According to r²SCAN, Ni3CuSi4 (space group Pm, no. 6) has a crystallographic density Dx of 5.96 g/cc, an energy above the convex hull of competing phases of 75 meV per atom, a cohesive energy of 4.87 eV/atom and a density of states at the Fermi energy of 0.29 per eV per atom.
At the r2SCAN+rVV10 level, MgGaF3 (space group R3m, no. 160) shows a crystallographic density Dx of 3.95 g/cc, an energy above the convex hull of competing phases of 194 meV per atom and a cohesive energy of 4.42 eV/atom.
According to r2SCAN+rVV10, ordered Na0.5Li0.5Ga (space group Cmcm, no. 63) (spin polarisation off) has a crystallographic density Dx of 3.96 g/cc, a cohesive energy of 2.36 eV/atom and a density of states at the Fermi energy of 0.19 per eV per atom.
At the r²SCAN level, LiMg2Nb3B12 (space group P6/mmm, no. 191) shows a crystallographic density Dx of 4.57 g/cc, an energy above the convex hull of competing phases of 7 meV per atom, a cohesive energy of 6.00 eV/atom and a density of states at the Fermi energy of 0.19 per eV per atom.
At the r²SCAN level, Fe5B2Bi (space group I4/mcm, no. 140) shows a crystallographic density Dx of 8.53 g/cc, an energy above the convex hull of competing phases of 277 meV per atom, a cohesive energy of 4.65 eV/atom and a density of states at the Fermi energy of 0.50 per eV per atom.
At the GGA-PBEsol level, Be2Ga2O5 (space group Ima2, no. 46) shows a crystallographic density Dx of 5.05 g/cc and an energy above the convex hull of competing phases of 181 meV per atom.
According to r²SCAN, La2Be2O5 (space group C2/c, no. 15) has a crystallographic density Dx of 6.07 g/cc, an energy above the convex hull of competing phases of 10 meV per atom and a cohesive energy of 6.66 eV/atom. Experimentally, it has a density of 6.061 g/cm³ (monoclinic, single crystal, X-ray density, X-ray diffraction).
At the r²SCAN level, Y3CN (space group Imm2) shows a crystallographic density Dx of 5.05 g/cc, an energy above the convex hull of competing phases of 60 meV per atom, a cohesive energy of 5.93 eV/atom and a density of states at the Fermi energy of 0.34 per eV per atom.